Relaxed structures from a DFT study of Al on Hf's site next to Y on Hf's site in HfZrO4 (Pc); polar orthorhombic phase, Hf and Zr in alternate (001) planes

They can include metastable forms, forms that only their symmetry keeps from distorting, and reference structures, such as a clean host or a free molecule. Many lattices were held, and may come from another functional. Learned potentials proposed many of the starting structures, and made any amorphous part.

A supercell with the defect (1 Al, 22 Hf, 96 O, 1 Y and 24 Zr atoms, charge -1, net moment 1 μB), relaxed in HSE06:
144
Lattice="-5.2731 -10.1022 5.0861 -5.25 5.0511 -10.1482 5.2808 -5.0511 -10.1641" pbc="T T T"
Zr -0.114 -1.138 -17.815
O -1.387 -4.857 -16.486
O -1.37 0.191 -16.532
O -0.701 -2.186 -15.973
Hf -2.435 -6.193 -15.209
Hf 0.195 -3.857 -15.243
Hf -2.42 -1.172 -15.24
Al -4.831 -8.974 -14.971
O -1.182 -4.858 -13.97
O -3.801 -0.182 -13.963
O -1.17 0.183 -13.988
O -3.802 -5.221 -13.948
O 0.708 -2.852 -13.467
O -4.526 -7.941 -13.386
O -1.915 -7.221 -13.429
O -4.537 -2.86 -13.418
O -1.919 -2.17 -13.437
Zr -0.148 -6.238 -12.699
Zr -2.775 -3.85 -12.674
Zr 2.475 -3.9 -12.718
Zr -0.139 -1.173 -12.695
Zr -2.79 1.191 -12.688
Zr -2.746 -8.894 -12.649
Zr -5.383 -6.261 -12.639
O 3.685 -5.07 -11.588
O -4.016 -10.292 -11.396
O -1.395 -9.93 -11.392
O 1.15 -5.289 -11.411
O -4.026 -5.225 -11.381
O -1.42 -4.869 -11.403
O -4.039 -0.174 -11.406
O -1.426 0.184 -11.421
O -3.335 -7.896 -10.856
O -0.733 -7.269 -10.886
O 1.936 -2.993 -10.947
O -3.35 -2.843 -10.872
O -0.699 -2.195 -10.892
O -3.351 2.216 -10.88
O -5.939 -7.221 -10.769
O -5.974 -2.198 -10.841
Hf 0.199 -8.917 -10.158
Hf 2.824 -6.215 -10.172
Hf 0.201 -3.887 -10.168
Hf -2.441 -1.171 -10.155
Hf -2.432 -11.289 -10.133
Hf -5.047 -8.921 -10.127
Hf -2.434 -6.22 -10.128
Hf -5.082 -3.883 -10.123
Hf -5.077 1.171 -10.142
O 4.208 -4.843 -9.049
O -3.792 -10.273 -8.878
O -1.163 -9.937 -8.899
O -3.807 -5.221 -8.866
O 1.471 -5.216 -8.892
O -1.166 -4.882 -8.876
O -3.823 -0.183 -8.887
O -6.453 0.184 -8.871
O -1.21 0.191 -8.905
O -6.451 -4.866 -8.847
O 0.727 -7.911 -8.358
O 0.763 -2.823 -8.41
O -1.906 -2.187 -8.369
O -4.542 2.201 -8.36
O -1.888 -12.28 -8.301
O -4.534 -7.919 -8.325
O -7.187 -7.227 -8.311
O -1.909 -7.244 -8.336
O 3.36 -7.194 -8.339
O -4.552 -2.866 -8.334
O -7.203 -2.18 -8.304
Zr -0.099 -11.276 -7.65
Zr -2.755 -8.935 -7.571
Zr 2.5 -8.886 -7.608
Zr -5.416 -6.243 -7.594
Zr -0.141 -6.239 -7.591
Zr -2.776 -3.856 -7.592
Zr 2.502 -3.863 -7.611
Zr -5.423 -1.19 -7.595
Zr -0.143 -1.168 -7.626
Zr -2.785 1.184 -7.614
Zr -8.102 -3.867 -7.545
O -4.1 -10.222 -6.357
O -1.312 -9.958 -6.356
O -1.402 0.177 -6.363
O 1.249 -10.299 -6.328
O -4.054 -5.23 -6.316
O 1.226 -5.226 -6.33
O -6.713 -4.862 -6.3
O -1.417 -4.878 -6.322
O -4.048 -0.175 -6.341
O -9.4 -5.154 -6.229
O -0.448 -12.646 -5.801
O -3.326 -7.913 -5.774
O 1.916 -7.903 -5.802
O -0.712 -7.258 -5.791
O -5.983 -7.231 -5.779
O 1.929 -2.869 -5.776
O -3.37 -2.841 -5.807
O -6.024 -2.211 -5.784
O -0.719 -2.216 -5.842
O -3.334 2.185 -5.785
O -8.711 -2.826 -5.698
Hf -5.09 -8.908 -5.058
Hf 0.177 -8.946 -5.062
Hf -2.443 -6.229 -5.051
Hf -5.083 -3.874 -5.052
Hf 0.188 -3.859 -5.051
Hf -2.431 -1.178 -5.08
Y -2.489 -11.323 -5.005
Hf -7.73 -6.222 -5.048
O -1.173 0.17 -3.863
O -9.047 -5.182 -3.78
O -3.807 -5.211 -3.8
O -6.439 -4.869 -3.787
O -1.175 -4.891 -3.804
O -3.839 -0.201 -3.829
O -3.896 -10.211 -3.745
O -1.147 -9.896 -3.746
O -4.554 -7.879 -3.27
O -7.199 -7.223 -3.259
O -1.922 -7.232 -3.259
O -4.562 -2.874 -3.263
O 0.699 -2.866 -3.268
O -1.914 -2.219 -3.335
O -1.88 -12.287 -3.076
Zr -2.773 -8.921 -2.513
Zr -5.414 -6.231 -2.514
Zr -0.149 -6.245 -2.523
Zr -2.768 -3.855 -2.523
Zr -0.165 -1.146 -2.477
O -4.038 -10.303 -1.215
O -1.413 -9.913 -1.211
O -4.049 -5.239 -1.236
O -1.423 -4.891 -1.247
O -3.349 -7.903 -0.729
O -5.99 -7.26 -0.708
O -3.357 -2.864 -0.719
O -0.74 -2.25 -0.729
Hf -2.448 -11.28 0.032
Hf -5.078 -8.932 0.007
Hf -2.458 -6.24 0.021
O -3.824 -10.282 1.323
O -3.828 -5.22 1.284
O -4.534 -7.895 1.752
